Task: estimate the HSE06 ΔSCF on r²SCAN geometries result for Sb on Al's site in rhombohedral LaAlO3 [R-3c] (charge 0, atom: O with 1 Al at 1.80 Å, 1 Sb at 2.18 Å and 4 La at 2.37 to 3.22 Å, 2.2 Å from the defect) (remark: such values missed their lab check).
Answer: ΔBE(O 1s) vs. defect-free bulk -0.75 eV

Q: What does HSE06 on r²SCAN geometries give for an ordered substitutional alloy with Si occupying 1/8 of the In sites in InP [F-43m] (neutral In7SiP8 supercell, space group F-43m, (111)[11-2] shear, all other stress components relaxed) (remark: on a coarse k-mesh that may miss the band edges)?
A: The bandgap between the highest occupied and lowest unoccupied states at the maximum of the r2SCAN stress–strain curve (zero if the guest species contributes free carriers) is 0.00 eV.

Task: estimate the PBEsol on r²SCAN geometries result for migration of the palladium interstitial in ZrB2 [P6/mmm] (remark: not checked against measurements; may not be converged with the cell's size).
Answer: highest saddle-point energy along the Pd diffusion path relative to bulk Pd 10.91 eV

Task: estimate the PBE0-D3(BJ)//ωB97X-D3(BJ) (ωB97X-V for some structures) result for an intermediate in the gas-phase ligand-exchange reaction WO(CH3)3F + Al(CH3)3 → WO(CH3)4 + Al(CH3)2F (in the singlet state, with the new bonds and those yet to be cleaved) (remark: not checked against measurements).
Answer: enthalpy at 298 K with respect to the infinitely separated reactants -77.4 kJ/mol

Q: What does r²SCAN on HSE06 geometries give for the Fe_Ga-Sc_Ga associate in GaN (charge +1, spin 2, about C1 symmetry, nucleus: Ga with 4 N at 1.93 to 2.01 Å, 3.15 Å from the atom with the most spin) (remark: the isotropic part lacks core polarization; in a test radical the isotropic part was over 25% off the all-electron value)?
A: The isotropic hyperfine parameter a(⁶⁹Ga) is 18.1 MHz and the b(⁶⁹Ga) (axial hf term, A∥ = a + 2b) is -0.21 MHz.

Task: estimate the rev-vdW-DF2 result for the band of the Si-H stretch of SiH bonded to three Si (2 modes per cell) at the reacting site after the step Si-H* + CoCp2 → Si-C5H5* + CoH(C5H5) on Si(100)-(2×1):H with one H bonded to each Si of every dimer (simulation cell of 1.2 nm²) (remark: not checked against measurements; the product may have lower forms).
Answer: out-of-plane IR intensity per cell 22 km/mol

Task: estimate the LAK ΔSCF on r²SCAN geometries result for a Ga atom (neighbours O at 1.83, 1.83, 1.85 and 1.88 Å; nearest metal Ga at 2.88 Å; 1.93 Å from the defect) at an O vacancy (charge +2; the missing O was bonded to 2 Ga and 1 Zn; nearest metals Ga at 1.9 Å, Ga at 2.2 Å, Zn at 2.5 Å, Ga at 3.4 Å and Ga at 3.5 Å) in gallium zinc oxide (amorphous, 2 Ga per 1 Zn) (remark: not checked against measurements; a learned potential made the glass; without the cell's charged background, about 0.2 eV higher per unit of positive charge).
Answer: ΔEB(Ga 2p) with respect to the pristine-film Ga average 0.62 eV

Q: What does r²SCAN give for a Ge vacancy near the interface of HfO2/SiO2 on Si0.5Ge0.5(001) strained to Si (1.7 Å into the Si0.5Ge0.5 from interface 1, the upper (001) face of Si0.5Ge0.5 against SiO2, at a site bonded to 4 Si, Fermi level at the VBM of Si0.5Ge0.5, against Ge) (remark: one site in one model; a nearby site is lower; a lower state of another sort isn't counted; includes a wider rearrangement of the stack; not converged with the cell's size; not checked against measurements)?
A: The ΔEf, charge state -2 is 3.50 eV.

Q: What does rev-vdW-DF2 give for the reaction TaBr5(g) + 5/3 NH3(g) → TaN(s) + 1/3 N2(g) + 5 HBr(g) (remark: this method missed its lab check, putting depositions too far uphill)?
A: The electronic contribution to the reaction energy is 2.69 eV, the free energy change of the reaction at 200 °C, 1 bar of each gas is 0.57 eV, the free energy change of the reaction at 300 °C, 1 bar of each gas is 0.25 eV and the free energy change of the reaction at 400 °C, 1 bar of each gas is -0.07 eV.

Q: What does HSE06 on r²SCAN geometries give for an O atom (bonded to 1 Ga and 2 Zn; 3.12 Å from the defect) at an O vacancy with one H 4.2 Å away (charge -1; as H on metal; the missing O was bonded to 1 Ga and 3 Zn; the metals nearest to the vacant site are Zn at 1.4 Å, Zn at 1.4 Å, Zn at 1.6 Å, Zn at 3.4 Å and Zn at 3.4 Å) in amorphous oxide with a metal composition of In:Ga:Zn = 1:3:6 (remark: such values missed their lab check; a learned potential made the glass; metals trap two of the electrons, and in HSE06 such forms are almost never as stable as charge +1)?
A: The ¹⁷O NMR quadrupolar coupling parameter C_Q is 5.00 MHz.

Task: estimate the r²SCAN + harmonic transition-state theory result for migration of the hydrogen interstitial in Ta [P4_2/mnm] (tunneling neglected, along the fastest diffusion direction, almost isotropic) (remark: this method missed its lab check on activation energies).
Answer: common logarithm of the diffusion constant in m² s⁻¹ at 100 °C -12.7, common logarithm of the diffusion constant in m² s⁻¹ at 400 °C -9.7, common logarithm of the diffusion constant in m² s⁻¹ at 800 °C -8.4, diffusion Ea (local Arrhenius slope, 400 °C) 0.48 eV and base-10 logarithm of the Arrhenius prefactor for diffusion in m²/s at 400 °C -6.1

Q: What does r²SCAN give for an In atom (bonded to 5 O; to 6 O without the defect; 3.81 Å from the defect) at an O vacancy holding two H (charge 0; as two H on metals; the missing O was bonded to 3 In and 1 Ga; nearest metals In at 1.9 Å, In at 2.1 Å, Ga at 2.4 Å, In at 2.5 Å and In at 3.9 Å) in amorphous In-Ga oxide (In:Ga = 1:1) (remark: such values missed their lab check, which had only other elements; a learned potential made the glass)?
A: The ¹¹⁵In NMR quadrupolar coupling parameter C_Q is 373 MHz and the EFG asymmetry parameter η is 0.60.